Computed values

| Crystal | System | Method | Remark | Result |
|---|---|---|---|---|
| rutile cell of 8 TiO2 formula units with 2 Ti replaced with Al and 1 O atom removed | lowest-energy config. found, (001) film, ε_biaxial = +2%, SG Cm, ideal rutile axes a ≤ b | GGA-PBEsol | not checked against measurements; undoped rutile TiO2 comes out much too soft; includes local shifts around the defects | site-averaged Ti polar displacement δa 0.056 Å; average b-axis polar displacement of titanium atoms 0.056 Å; mean polar displacement Δ_Ti along c 0.043 Å |
| SrTiO3 (perovskite, 8 f.u.) with 1 Ga-for-Ti and 1 Ta-for-Ti substitutions | lowest arrangement found, stress-free, space group R3, pseudocubic axes a ≤ b ≤ c | r²SCAN+rVV10 | not checked against measurements; functionals disagree on whether it's polar; omits the quantum motion that keeps real SrTiO3 non-polar; includes local shifts around the defects | site-averaged Ti polar displacement δa 0.028 Å; average b-axis polar displacement of titanium atoms 0.028 Å; mean polar displacement Δ_Ti along c 0.028 Å |
| perovskite-type SrTiO3/BaTiO3 superlattice with (001) interfaces | 1 and 3 cation planes in turn, stress-free, space group Cm, pseudocubic axes a ≤ b | DFT-LDA | not checked against measurements; omits the quantum motion that keeps real SrTiO3 non-polar | site-averaged Ti polar displacement δa 0.065 Å; average b-axis polar displacement of titanium atoms 0.065 Å; mean polar displacement Δ_Ti along c 0.064 Å |
| anatase-phase TiO2 with 2 La substituted for Ti and 1 O atom removed in a cell of 24 formula units | lowest-energy atomic arrangement found, Pmm2 after optimization at zero stress, referred to ideal anatase axes a ≤ b | r²SCAN+rVV10 | not checked against measurements; the anatase cell is partly reconstructed; an anion lies between two sites, so this means little; its symmetry isn't settled; includes local shifts around the defects | site-averaged Ti polar displacement δa 0.000 Å; average b-axis polar displacement of titanium atoms 0.000 Å; mean polar displacement Δ_Ti along c 0.023 Å |
| rutile TiO2 with 1 Ti replaced by Si in a supercell of 8 formula units | (001)-oriented C2 film, biaxial misfit strain um = +2%, parent rutile cell axes ordered a ≤ b | r²SCAN+rVV10 | not checked against measurements; functionals disagree on how polar it is; undoped rutile TiO2 comes out much too soft; includes local shifts around the defects | site-averaged Ti polar displacement δa 0.004 Å; average b-axis polar displacement of titanium atoms 0.004 Å; mean polar displacement Δ_Ti along c 0.000 Å |
| rutile TiO2 | (110) film strained 50% of the way to the lattice of SnO2, space group Ima2, the ideal rutile cell's axes a ≤ b | DFT-LDA | not checked against measurements; its symmetry isn't settled; undoped rutile TiO2 comes out much too soft | site-averaged Ti polar displacement δa 0.000 Å; average b-axis polar displacement of titanium atoms 0.000 Å; mean polar displacement Δ_Ti along c 0.164 Å |
| rutile-structured TiO2 with Ti-site co-substitution of 1 Sc and 1 Ta per 16-f.u. supercell | lowest arrangement found, stress-free, space group Fmm2, the ideal rutile cell's axes a ≤ b | GGA-PBEsol | not checked against measurements; functionals disagree on how polar it is; undoped rutile TiO2 comes out much too soft; includes local shifts around the defects | site-averaged Ti polar displacement δa 0.000 Å; average b-axis polar displacement of titanium atoms 0.000 Å; mean polar displacement Δ_Ti along c 0.056 Å |
| perovskite (SrTiO3)_8 containing 6 Sr-site Y and 6 Ti-site Al | 1 SQS cell, unstressed, sp. gr. Pm, apc ≤ bpc ≤ cpc | GGA-PBEsol | not checked against measurements; omits the quantum motion that keeps real SrTiO3 non-polar; includes local shifts around the defects | site-averaged Ti polar displacement δa 0.000 Å; average b-axis polar displacement of titanium atoms 0.019 Å; mean polar displacement Δ_Ti along c 0.008 Å; P_ionic from formal oxidation states 1.1 μC cm⁻² |
| PbTiO3 crystallized in a perovskite lattice | biaxially strained (001) film, ε = +2%, Amm2 structure, pseudocubic axes apc ≤ bpc | DFT-LDA | not checked against measurements | site-averaged Ti polar displacement δa 0.197 Å; average b-axis polar displacement of titanium atoms 0.197 Å; mean polar displacement Δ_Ti along c 0.000 Å |
| anatase TiO2 with 1 Be for Ti and 1 O vacancy in 16 formula units | lowest arrangement found, stress-free, space group P1, the ideal anatase cell's axes a ≤ b | GGA-PBEsol | not checked against measurements; includes local shifts around the defects | site-averaged Ti polar displacement δa 0.007 Å; average b-axis polar displacement of titanium atoms 0.042 Å; mean polar displacement Δ_Ti along c 0.032 Å |
| perovskite SrTiO3 with 1 Ti for Sr and 1 Sr vacancy in 8 formula units | lowest arrangement found, stress-free, space group Pm, pseudocubic axes a ≤ b ≤ c | DFT-LDA | not checked against measurements; functionals give different space groups; omits the quantum motion that keeps real SrTiO3 non-polar; includes local shifts around the defects | site-averaged Ti polar displacement δa 0.000 Å; average b-axis polar displacement of titanium atoms 0.073 Å; mean polar displacement Δ_Ti along c 0.267 Å |
| 8-formula-unit CaTiO3 perovskite supercell with 4 Zr substituted for Ti | space group P1, single quasi-random configuration, relaxed stress-free cell, referred to pseudocubic axes a ≤ b ≤ c | GGA-PBEsol | not checked against measurements; includes local shifts around the defects | site-averaged Ti polar displacement δa 0.068 Å; average b-axis polar displacement of titanium atoms 0.049 Å; mean polar displacement Δ_Ti along c 0.065 Å |
| rutile cell of 16 TiO2 formula units with 2 Ti replaced with Al and 1 O atom removed | lowest-energy arrangement identified, zero stress, space group Cm (No. 8), axes of the ideal rutile cell with a ≤ b | GGA-PBEsol | not checked against measurements; functionals disagree on whether it's polar; undoped rutile TiO2 comes out much too soft; includes local shifts around the defects | site-averaged Ti polar displacement δa 0.036 Å; average b-axis polar displacement of titanium atoms 0.036 Å; mean polar displacement Δ_Ti along c 0.035 Å |
| 4-formula-unit SrTiO3 perovskite supercell with 1 Zr substituted for Ti | (111)-oriented film under +2% biaxial strain, space group P1, pseudocubic axes with a ≤ b ≤ c | DFT-LDA | not checked against measurements; for one orientation of the dopants; omits the quantum motion that keeps real SrTiO3 non-polar; includes local shifts around the defects | site-averaged Ti polar displacement δa 0.053 Å; average b-axis polar displacement of titanium atoms 0.057 Å; mean polar displacement Δ_Ti along c 0.090 Å |
| rutile cell of 16 TiO2 formula units with 2 Ti replaced with Gd and 1 O atom removed | energetically most favorable arrangement found, stress-free (P1), referred to the ideal rutile cell with a ≤ b | r²SCAN+rVV10 | not checked against measurements; the rutile cell is partly reconstructed; the rutile cell can't hold a distortion that may lower it; undoped rutile TiO2 comes out much too soft; includes local shifts around the defects | site-averaged Ti polar displacement δa 0.050 Å; average b-axis polar displacement of titanium atoms 0.045 Å; mean polar displacement Δ_Ti along c 0.034 Å |
| rutile-type TiO2 with 2 Ga on the Ti sublattice and 2 Cl on the O sublattice per 8-formula-unit cell | lowest-energy arrangement identified, zero stress, space group Cm (No. 8), axes of the ideal rutile cell with a ≤ b | r²SCAN+rVV10 | not checked against measurements; undoped rutile TiO2 comes out much too soft; includes local shifts around the defects | site-averaged Ti polar displacement δa 0.072 Å; average b-axis polar displacement of titanium atoms 0.072 Å; mean polar displacement Δ_Ti along c 0.051 Å |
| 8-formula-unit SrTiO3 perovskite supercell with 5 Ba substituted for Sr | one quasirandom supercell, relaxed to zero stress, Cm, pseudocubic axes chosen so that a ≤ b ≤ c | GGA-PBEsol | not checked against measurements; omits the quantum motion that keeps real SrTiO3 non-polar; includes local shifts around the defects | site-averaged Ti polar displacement δa 0.081 Å; average b-axis polar displacement of titanium atoms 0.085 Å; mean polar displacement Δ_Ti along c 0.085 Å |
| rutile-structured TiO2 with Ti-site co-substitution of 2 In and 1 W per 8-f.u. supercell | lowest-energy atomic arrangement found, Imm2 after optimization at zero stress, referred to ideal rutile axes a ≤ b | DFT-LDA | not checked against measurements; undoped rutile TiO2 comes out much too soft; includes local shifts around the defects | site-averaged Ti polar displacement δa 0.038 Å; average b-axis polar displacement of titanium atoms 0.038 Å; mean polar displacement Δ_Ti along c 0.000 Å |
| Al-substituted rutile TiO2 with interstitial hydrogen (8-f.u. supercell, 1 Al_Ti, 1 H_i) | lowest-energy config. found, fully strained (101) epi film on RuO2, SG P1, ideal rutile a, b, c axes | GGA-PBEsol | not checked against measurements; for one orientation of the dopants; undoped rutile TiO2 comes out much too soft; includes local shifts around the defects | site-averaged Ti polar displacement δa 0.003 Å; average b-axis polar displacement of titanium atoms 0.030 Å; mean polar displacement Δ_Ti along c 0.048 Å; P_ionic from formal oxidation states 9.3 μC cm⁻² |
| perovskite SrTiO3 with 4 Ba for Sr in 8 formula units | one quasi-random cell, (001) film at -1% biaxial strain, space group P42mc, pseudocubic axes a ≤ b | DFT-LDA | not checked against measurements; for one orientation of the dopants; omits the quantum motion that keeps real SrTiO3 non-polar; includes local shifts around the defects | site-averaged Ti polar displacement δa 0.000 Å; average b-axis polar displacement of titanium atoms 0.000 Å; mean polar displacement Δ_Ti along c 0.111 Å |
| rutile-structured TiO2 with Ti-site co-substitution of 1 Al and 1 Ta per 8-f.u. supercell | lowest-energy config. found, fully strained (101) epi film on MoO2, SG P1, ideal rutile a, b, c axes | DFT-LDA | not checked against measurements; for one orientation of the dopants; undoped rutile TiO2 comes out much too soft; includes local shifts around the defects | site-averaged Ti polar displacement δa 0.034 Å; average b-axis polar displacement of titanium atoms 0.000 Å; mean polar displacement Δ_Ti along c 0.019 Å; P_ionic from formal oxidation states 4.6 μC cm⁻² |
| anatase TiO2 with 1 Nd for Ti and 1 interstitial H in 8 formula units | lowest arrangement found, stress-free, space group P1, the ideal anatase cell's axes a ≤ b | r²SCAN+rVV10 | not checked against measurements; includes local shifts around the defects | site-averaged Ti polar displacement δa 0.039 Å; average b-axis polar displacement of titanium atoms 0.031 Å; mean polar displacement Δ_Ti along c 0.053 Å |
| anatase TiO2 co-doped with 1 Mg substituting for Ti and 2 interstitial H per 8 formula units | most stable of the configurations tested, unstressed, P1 space group, axes in the ideal anatase setting with a ≤ b | DFT-LDA | not checked against measurements; includes local shifts around the defects | site-averaged Ti polar displacement δa 0.005 Å; average b-axis polar displacement of titanium atoms 0.027 Å; mean polar displacement Δ_Ti along c 0.001 Å; P_ionic from formal oxidation states 3.5 μC cm⁻² |
| rutile TiO2 with 1 Zr for Ti in 8 formula units | (110) film at -2% biaxial strain, space group Imm2, the ideal rutile cell's axes a ≤ b | r²SCAN+rVV10 | not checked against measurements; for one orientation of the dopants; undoped rutile TiO2 comes out much too soft; includes local shifts around the defects | site-averaged Ti polar displacement δa 0.018 Å; average b-axis polar displacement of titanium atoms 0.018 Å; mean polar displacement Δ_Ti along c 0.000 Å; P_ionic from formal oxidation states 0.7 μC cm⁻² |
| rutile-type TiO2 with 1 Al on the Ti sublattice and 1 F on the O sublattice per 8-formula-unit cell | lowest-energy config. found, (001) film, ε_biaxial = -2%, SG Cm, ideal rutile axes a ≤ b | DFT-LDA | not checked against measurements; undoped rutile TiO2 comes out much too soft; includes local shifts around the defects | site-averaged Ti polar displacement δa 0.005 Å; average b-axis polar displacement of titanium atoms 0.005 Å; mean polar displacement Δ_Ti along c 0.047 Å; P_ionic from formal oxidation states 8.1 μC cm⁻² |
| 8-formula-unit SrTiO3 perovskite supercell with 4 Ca substituted for Sr | (110)-oriented film, 0% biaxial epitaxial strain, one SQS supercell, Pm symmetry, apc ≤ bpc | DFT-LDA | not checked against measurements; the perovskite cell's tilts and polarity may come from its cation order; for one orientation of the dopants; omits the quantum motion that keeps real SrTiO3 non-polar; includes local shifts around the defects | site-averaged Ti polar displacement δa 0.003 Å; average b-axis polar displacement of titanium atoms 0.133 Å; mean polar displacement Δ_Ti along c 0.000 Å |
| rutile-structured TiO2 with Ti-site co-substitution of 1 Al and 1 P per 8-f.u. supercell | energetically most favorable arrangement found, stress-free (P1), referred to the ideal rutile cell with a ≤ b | DFT-LDA | not checked against measurements; undoped rutile TiO2 comes out much too soft; includes local shifts around the defects | site-averaged Ti polar displacement δa 0.036 Å; average b-axis polar displacement of titanium atoms 0.043 Å; mean polar displacement Δ_Ti along c 0.002 Å |
| rutile TiO2 with 1 Te for Ti in 16 formula units | stress-free, space group Fmm2, the ideal rutile cell's axes a ≤ b | r²SCAN+rVV10 | not checked against measurements; functionals disagree on how polar it is; its symmetry isn't settled; undoped rutile TiO2 comes out much too soft; includes local shifts around the defects | site-averaged Ti polar displacement δa 0.010 Å; average b-axis polar displacement of titanium atoms 0.010 Å; mean polar displacement Δ_Ti along c 0.000 Å |
| rutile TiO2 with 1 Ti replaced by Ge in a supercell of 8 formula units | (110)-oriented film, in-plane lattice fixed to that of IrO2, space group Cm (No. 8), axes as in undistorted rutile, chosen so that a ≤ b | GGA-PBEsol | not checked against measurements; for one orientation of the dopants; undoped rutile TiO2 comes out much too soft; includes local shifts around the defects | site-averaged Ti polar displacement δa 0.008 Å; average b-axis polar displacement of titanium atoms 0.008 Å; mean polar displacement Δ_Ti along c 0.165 Å |
| 8-formula-unit SrTiO3 perovskite supercell with 2 Ba substituted for Sr | one quasirandom supercell, relaxed to zero stress, Cm, pseudocubic axes chosen so that a ≤ b ≤ c | r²SCAN+rVV10 | not checked against measurements; omits the quantum motion that keeps real SrTiO3 non-polar; includes local shifts around the defects | site-averaged Ti polar displacement δa 0.030 Å; average b-axis polar displacement of titanium atoms 0.065 Å; mean polar displacement Δ_Ti along c 0.065 Å |
| TiO2 (anatase, 16 f.u.) with Mg on 1 of the Ti sites and F on 2 of the O sites | most stable of the configurations tested, unstressed, C2 space group, axes in the ideal anatase setting with a ≤ b | DFT-LDA | not checked against measurements; includes local shifts around the defects | site-averaged Ti polar displacement δa 0.007 Å; average b-axis polar displacement of titanium atoms 0.007 Å; mean polar displacement Δ_Ti along c 0.000 Å; P_ionic from formal oxidation states 2.2 μC cm⁻² |
| 8-formula-unit CaTiO3 perovskite supercell with 6 Zr substituted for Ti | space group P21, single quasi-random configuration, relaxed stress-free cell, referred to pseudocubic axes a ≤ b ≤ c | DFT-LDA | not checked against measurements; includes local shifts around the defects | site-averaged Ti polar displacement δa 0.000 Å; average b-axis polar displacement of titanium atoms 0.000 Å; mean polar displacement Δ_Ti along c 0.108 Å |